According to r2SCAN, a Ta_Np center (next to 4 O and 2 S) in cubic Np4SO3 (Pm-3m, #221) (doped with 6.25% tantalum) (remark: doubtful) has a D(E) averaged from about 0.4 eV below to about 0.4 eV above E_F of 0.779 states/eV per atom and a spin polarization ratio near the Fermi energy of 41.54 %.

According to vdW-DF2, the (001) surface of Na2ThAg2Se4 (C2/m) (13.9 Å film) has a VBM depth below vacuum of 4.29 eV.

According to PBEsol+D3(BJ), the (110) surface of NaCuC2 (P4/mmm) (10.5 Å film) has a VBM depth below vacuum of 5.25 eV.

According to PBEsol, Mg3La3PdAu2 (P-62m) has a frequency of the lowest Γ-point optical mode (negative values denote imaginary frequencies) of 65.15 1/cm.

At the LDA level, a (110)-oriented surface of tetragonal Ta2Ru3 (I4/mmm, #139) (t_film = 8.9 Å) (remark: doubtful: it includes the strain energy of another functional's geometry) shows a surface energy per unit area of 2.92 J/m2.

According to MACE-MPA-0 (machine-learned potential), tetragonal ordered CdS0.2Te0.8 (I-4m2, #119) has a formation energy of -0.50 eV atom⁻¹.

At the OFR2 level, a Hf_Nb× center (site 2 of 2) in trigonal HfNb2V3N6 (P3m1, #156) (supercell of 48 atoms) shows a D(E) averaged from about 0.4 eV below to about 0.4 eV above E_F of 0.382 states/eV per atom.

At the GAM level, monoclinic Au4In4TeSe7 (Pm, #6) shows a conduction-band effective mass of 0.33 m_e.

At the PBEsol level, LaZn5Ga2 (Immm) shows an average volume per atom of 17.4 Å^3/atom.

According to LDA, a (101)-oriented surface of α-NaAlH4 (t_film = 9.0 Å) has a VBM depth below vacuum of 5.73 eV.

According to PBEsol, monoclinic YCuSe2 (P2/m, #10) has an incompressibility of 62 GPa.

At the LDA level, an As_N center in tetragonal Ba3ZnN2O (P4/mmm, #123) (1/8 substitution) (remark: doubtful: it includes the strain energy of another functional's geometry) shows a substitution energy E_sub of 0.47 eV.